DFT results

ATO framework of SiO2 with CF2 at 12 bridging sites / PBE perturbation theory for the electronic part and Born charges, with r2SCAN-D4 force constants / static relative permittivity 3.98